First-principles data

| Formula | Space group | Case | Functional | Remark | Result |
|---|---|---|---|---|---|
| ferroelectric orthorhombic HfO2 | - | hafnium-site tungsten, charge +1, spin 1/2, about C1 symmetry, nucleus: Hf with 7 O at 2.03 to 2.26 Å, 3.47 Å from the atom with the most spin | HSE06 | the electron may be partly the host's own | net spin on the atom (in its Voronoi cell) 0.002 electrons; net d spin on the atom (in its PAW sphere) 0.001 electrons |
| wurtzite GaN | - | gallium-site iron paired with gallium-site beryllium, charge -1, spin 5/2, about C1 symmetry, nucleus: N with 3 Ga at 1.94 to 1.95 Å and 1 Fe at 1.98 Å, 1.98 Å from the atom with the most spin | PBEsol on HSE06 geometries | - | isotropic ¹⁴N hyperfine coupling a 4.60 MHz; axial ¹⁴N hyperfine coupling b (A∥ = a + 2b) 0.94 MHz; quadrupole coupling eQVzz/h of ¹⁴N -0.77 MHz; net spin on the atom (in its Voronoi cell) 0.195 electrons |
| B3 AlSb | - | aluminum-site calcium | DD-RSH-CAM | a charge may not be stable; unreliable, as a larger cell changes the relaxation energy greatly; this method missed its lab check on levels | relaxation energy (electron capture at charge 0) 0.32 eV; mean phonon energy (electron capture at charge 0) 19 meV |
| reaction IrO(EtCp)* → IrO* + (EtCp)* on Ir(100) | - | - | rev-vdW-DF2 | this method puts whole depositions too far uphill; an adsorbate's ring lies on the surface, and has nearly left its metal | reaction energy (each species adsorbed separately) -1.33 eV |
| the reaction Mo(CH2CHCHCH2)2* → Mo(CH2CHCHCH2)(CH2CHCCH2)* + H* on Mo(110) | - | - | harmonic transition-state theory on RPBE//rev-vdW-DF2 | - | log10 of the forward rate constant in s⁻¹ (200 °C) 7.5; log10 of the forward rate constant in s⁻¹ (300 °C) 8.5; log10 of the forward rate constant in s⁻¹ (400 °C) 9.2; log10 of the backward rate constant in s⁻¹ (300 °C, per site at unit coverages) 6.0 |
| zinc-blende GaP | F-43m | gallium-site vacancy paired with phosphorus-site sulfur, charge -1, spin 1/2, about Cs symmetry, nucleus: Ga with 4 P at 2.37 to 2.41 Å, 2.37 Å from the atom with the most spin, mean of 2 alike | PBEsol on HSE06 geometries | the isotropic part lacks core polarization | isotropic ⁶⁹Ga hyperfine coupling a 31.4 MHz; axial ⁶⁹Ga hyperfine coupling b (A∥ = a + 2b) 7.25 MHz |
| the aqueous equilibrium [Ir(H2O)6]³⁺ + C2H3O2⁻ ⇌ [Ir(C2H3O2)(H2O)5]²⁺ + H2O | - | ligand, in any protonation state: acetate | DLPNO-CCSD(T)/CBS//B3LYP-D4 plus ωB97M-V/SMD solvation with no outer waters | the same calculation in ωB97M-V/SMD missed its lab check; the method's mean absolute error on like measurements is 9.5 log units | log10 of the binding constant at 25 °C 18.2 |
| Mn diffusion in bulk Rh | - | - | PBEsol | the same calculation in r2SCAN missed its lab check | migration barrier of the pair of substitutional Mn and a vacancy on Rh sites 1.88 eV |
| V_O + H + F complex near the a-SiO2/a-InGaZnO4 interface | - | 0.3 Å into the amorphous SiO2 from interface 1 | HISS | one site in one model; a nearby site is lower; a lower state of another sort isn't counted; not checked against measurements | binding energy (positive if bound) relative to a free H atom and a free F atom (charge +2 before and after) 9.03 eV; binding energy (positive if bound) relative to a free H atom and a free F atom (Fermi level at the VBM of amorphous InGaZnO4) 9.03 eV; binding energy (positive if bound) relative to a free H atom and a free F atom (Fermi level at mid-gap of amorphous InGaZnO4) 9.03 eV |
| Ga2O3 in the amorphous state | - | O atom (bonded to 3 Ga at 1.86 to 1.93 Å) (the 3rd highest in coupling of 3 such), defect-free, quenched sample 5 | HSE06 on r2SCAN geometries | such values missed their lab check; a learned potential made the glass | quadrupole coupling C_Q of ¹⁷O 4.84 MHz |
| alpha-quartz SiO2 | - | silicon-site phosphorus paired with oxygen-site carbon, net spin 1 μB at charge 0 and 0 μB at charge -1 | DD-r2SCAN | such values missed their lab check | relaxation energy (charge 0, from the geometry of charge -1) 1.28 eV; Huang Rhys factor (charge 0, from the geometry of charge -1) 22; effective phonon energy (charge 0, along the 0/-1 configuration coordinate) 48 meV; relaxation energy (charge -1, from the geometry of charge 0) 1.28 eV; Huang Rhys factor (charge -1, from the geometry of charge 0) 22; effective phonon energy (charge -1, along the 0/-1 configuration coordinate) 49 meV |
| bare monoclinic ZrO2(001) | - | surface O atom (bonded to H and 2 Zr; donating an H bond to O; 0.1 Å above the adsorbate-free surface's top heavy atom) beside reacted acetylacetone (enol) (split into C5H7O2 (on Zr) and H (on O)), coverage 0.93 per nm² | r2SCAN ΔSCF on r2SCAN+rVV10 geometries | its lab check passed, but had no case like this; the surface is metastable, as it has a lower form; other products may be lower | core-level O 1s binding energy (from the vacuum level of the adsorbate-free surface, calibrated to one measured line) 537.03 eV; core-level O 1s binding-energy shift (relative to the substrate's own line) 1.35 eV; initial-state part of the O 1s shift (relative to the substrate's own line) 0.39 eV; final-state (screening) part of the O 1s shift (relative to the substrate's own line) 0.96 eV |